Calculated properties

When tetragonal NbBiO₅ (No. 85) is calculated with DFT (LDA) (remark: doubtful: it includes the strain energy of another functional's geometry), the formation energy is -1.88 eV/atom.
When tetragonal NbTiGe (No. 139) (on the lattice of NbNiGe) is calculated with DFT-r2SCAN, the mean distance to the nearest neighbour is 2.491 Å and the mean distance from the Ti site to its 12 nearest neighbours is 2.662 Å.
When rhombohedral NaH₃N₃C₃O₃Cl (No. 160) is calculated with DFT-PBEsol, the static dielectric constant is 4.3.
We ran PET-OMat-S+D3(BJ) (machine-learned potential) on tetragonal ordered BaI₁.₅Br₀.₅ (No. 115) and found that its transverse speed of sound in a polycrystal is 1.223 km/s and its elastic Debye temperature is 115.6 K.
When Ba2TlIO6 (R-3) is calculated with r2SCAN+D3(BJ) (remark: without LO-TO splitting), the highest zone-center phonon frequency is 656 cm-1.
When hexagonal PCl₃ (No. 173) (at 1 GPa) is calculated with rVV10, the computed band gap is 3.47 eV.
When BaPtAlSn2 (Imm2) is calculated with DFT-PBEsol, the bulk modulus is 72 GPa.
When rhombohedral Li₂TiI₆ (No. 148) is calculated with HSE06+D3 (remark: without LO-TO splitting), the highest zone-center phonon frequency is 283 cm-1.
When LiAgPbSnS2Se2 (P1) is calculated with DFT-PBEsol, the hole mass (harmonic mean over directions) is 0.634 m_e, the shear modulus (Hill average) is 12.40 GPa, the Young's modulus (Hill average) is 32.89 GPa, the highest zone-centre vibration of the computed cell is 364.2 cm⁻¹, the energy of mixing from Li2PbSnS2Se2 and Ag2PbSnS2Se2 in the C2 structure is 9.002 meV/atom and the Poisson's ratio (Hill average) is 0.326.
Experiment gives unstrained BiFeO3 (rhombohedral R3c) a highest zone-centre phonon of 525 cm⁻¹ (bulk sample, E mode, Raman spectroscopy). We ran DFT-PBEsol on rhombohedral BiFeO₃ (-1.5% uniaxial strain along [0001]) (remark: without LO-TO splitting) and found that its highest zone-center phonon frequency is 565 cm-1.
When trigonal TaNb₅S₆ (No. 162) is calculated with PET-OMat-S (machine-learned potential), the shear modulus (Hill average) is 100.8 GPa, the Young's modulus (Hill average) is 253.8 GPa, the highest zone-centre vibration of the computed cell is 377.4 cm⁻¹, the energy of mixing from NbS and TaS in the P63/mmc structure is -1.492 meV/atom, the Poisson's ratio (Hill average) is 0.259 and the longitudinal speed of sound in a polycrystal is 6.463 km/s.
We ran DFT-HSE06 on rhombohedral BaMgPd₂ (No. 166) and found that its lowest optical phonon at the zone centre (negative if imaginary) is 57.31 cm⁻¹.
When tetragonal Rh₅Cd (No. 123) (-1.2% uniaxial strain along [110]) is calculated with WC, the density of states within about 0.2 eV of the Fermi level is 1.308 states/eV per atom.
When MgScCuSn (F-43m) (on the lattice of MgScPdSn) is calculated with HISS, the computed band gap is 0.00 eV.
When CdMgSSe (Cm) is calculated with WC, the computed band gap is 1.52 eV.
We ran HSE03+SOC on monoclinic BiInF₄ (No. 15) and found that its computed smallest direct gap is 2.206 eV and its hole mass (harmonic mean over directions) is 1.158 m_e.